First-principles data

Within r²SCAN, a (010) film of lithium iron lead oxide LiFePb2O6 (film thickness ~8 Å, plane indexed on the ordered lattice, Zr replacing the outermost Pb atoms) is found to have an E_vac − E_F of 5.13 eV.

Within HSE, intermetallic Ti3Rh (001) [Cmcm, #63] (17.5 Å slab) is found to have an E_vac − E_F of 4.27 eV.

Within LDA, Br substituting for Te (site 3 of 4) in a sheet of Hf5Se6Te4 (1 in 8) is found to have an E_vac − E_F of 5.01 eV.

Within WC, intermetallic Sr2NiCu (11-20) [R3m, #160] (6.2 Å slab) is found to have an E_vac − E_F of 1.95 eV.